Formula  Space group  Method  Result
β-CdP2  P43212  AMSET without the carriers' screening of phonons (r2SCAN's bands fitted to HSE06's, with spin-orbit coupling)  relative contribution of polar optical phonons to hole scattering in the pure crystal at 600 K 91 %; p-type power factor anisotropy at 600 K (AMSET, best-axis peak over worst-axis value at the same doping) 2.1; AMSET best-axis power factor S²σ at optimal hole doping at 600 K 30.5 μW/(cm K²); AMSET electrical conductivity at 600 K for a hole concentration of 10¹⁹ cm⁻³ 20 S/cm; μp from AMSET at 600 K and 10¹⁹ holes/cm³ 13 cm² V⁻¹ s⁻¹
monoclinic potassium tin telluride KSn4Te5(31-2)  C2/m  r2SCAN+rVV10  WF 4.30 eV
orthorhombic ordered BiTe0.5Se2.5  Cmcm  r2SCAN+D4, with independent particles  film k at 365 nm 2.32; thin-film refractive index (n) at λ = 365 nm 2.46
Ti3GaC2 MAX phase  -  r2SCAN  rms Fermi velocity 4.71 10⁵ m/s; plasma frequency ωp along a 4.21 eV; ωp,b 4.21 eV; intraband plasma frequency for c-axis polarisation 1.85 eV